First-principles data

* Ti2NbAl5 in #139: r2SCAN net spin moment 0.00 μ_B/atom
* orthorhombic LaGaO3: r2SCAN+rVV10 net spin moment 0.00 μ_B/atom
* Sr3CdO4 in #221: r2SCAN net spin moment 0.00 μ_B/atom
* HoMnAl in #74: r2SCAN (remark: 4f moments left out) net spin moment 0.00 μ_B/atom
* Ba2NiSi3 in #189: r2SCAN net spin moment 0.00 μ_B/atom
* Li2EuSiS4 in #121: r2SCAN (remark: the magnetic order is undecided) net spin moment 0.88 μ_B/atom
* Sc2Te in #62: r2SCAN net spin moment 0.00 μ_B/atom
* Ca5MnO6 in #12: r2SCAN+U net spin moment 0.00 μ_B/atom
* GaSb2Te in P4/mmm: r2SCAN+rVV10 net spin moment 0.00 μ_B/atom
* Zn2ScSbO6 in #146: HSE06 net spin moment 0.00 μ_B/atom
* LiZnBO3 in Cc: r2SCANh net spin moment 0.00 μ_B/atom
* TaTe5 in #63: vdW-DF-cx net spin moment 0.00 μ_B/atom
* Pr2Dy3Si4 in P21/c: r2SCAN (remark: 4f moments left out; the magnetic order is undecided) net spin moment 0.11 μ_B/atom
* ZnSnO2 in #12: r2SCAN net spin moment 0.00 μ_B/atom
* AlAsO3 in #148: PBE0 net spin moment 0.00 μ_B/atom
* orthorhombic BiCrO3: r2SCAN+U net spin moment 0.00 μ_B/atom; vs lab value: BiCrO3 (C2/c): saturation moment per atom 0.01 μB (in a saturating field, approximate weak net moment of antiferromagnet, below 120 K)
* CdSn2As2 in #166: r2SCAN+rVV10 net spin moment 0.00 μ_B/atom
* ZnMnSi2O6 in #14: r2SCAN+U (remark: the magnetic order is undecided) net spin moment 0.00 μ_B/atom
* MnMoN2 in #57: r2SCAN net spin moment 0.00 μ_B/atom
* Sc3Sb2S in #164: r2SCAN+rVV10 net spin moment 0.00 μ_B/atom
* Ca3Ac2Ge4 in #14: r2SCAN net spin moment 0.00 μ_B/atom
* AgInTe2 in I-42d: r2SCAN+rVV10 net spin moment 0.00 μ_B/atom
* Y4Ni2InSi4 in #12: r2SCAN net spin moment 0.00 μ_B/atom
* LaIr2Zn4 in #139: r2SCAN net spin moment 0.00 μ_B/atom